According to PBEsol, LiBC4N4 (space group P-43m) has a formation enthalpy of 0.0 eV per atom.

According to r²SCAN, Li2PtGe2 (space group Immm) has a formation enthalpy of -0.5 eV per atom.

At the r2SCAN+rVV10 level, Nb3SbTe3 (space group P63/m) shows a formation enthalpy of -0.5 eV per atom.

At the r2SCANh level, BaSn3O4 (space group P-62c) shows a formation enthalpy of -1.8 eV per atom.

At the r²SCAN level, beta-NaGaO2 shows a formation enthalpy of -2.1 eV per atom.

At the r²SCAN level, RuIr4 (space group I4/m) shows a formation enthalpy of 0.0 eV per atom.

According to r2SCAN+rVV10, defect chalcopyrite CdAl2Se4 (space group I-4) has a formation enthalpy of -1.0 eV per atom.

According to PBEsol, Pb7CuGa16Te16Se16 (space group C2) has a formation enthalpy of -0.4 eV per atom.